Simulation summary

At the r²SCAN level, Ni2CuIn2 (space group #156) shows a volume of 15.8 Å³ per atom.